[HSE06-D3(BJ)//r2SCAN+rVV10] otherwise clean Ge(001)-(2×1) surface, reaction SiH2CH3* → SiH(CH3)* + H* (decomposition of an adsorbed fragment; the group's H moves to a surface Ge atom that is bonded to its site, and its Si atom bonds to a surface Ge atom that is bonded to its site) at neighbouring atoms of two dimers in one row (Ge-SiH2CH3 and Ge-H), surface cell area 2.56 nm² (remark: not checked against measurements; a state with two lone dangling bonds may have a lower, spin-polarized form; the reference surface relaxed to a lower form): energy change of the reaction = 0.19 eV
[rev-vdW-DF2] the reaction Ir(MeCp)* → Ir(cyclo[C(CH2)CHCHCHCH])* + H* on Ir(100) (remark: this method puts whole depositions too far uphill; an adsorbate's ring lies on the surface, and has nearly left its metal): reaction energy relative to isolated adsorbed species, without coadsorbate interactions = -0.53 eV
[r2SCAN+rVV10//rev-vdW-DF2] the reaction CH2CHCHCH2* + O* → CH2CHCHCH* + OH* on Rh(100) (remark: not checked against measurements): reaction energy relative to isolated adsorbed species, without coadsorbate interactions = -0.04 eV
[rev-vdW-DF2] elementary step SiHF₂* → SiHF* + F* on the Si-terminated ZrSi₂(021) surface, axes c < a < b (remark: not checked against measurements): reaction energy relative to isolated adsorbed species, without coadsorbate interactions = 0.01 eV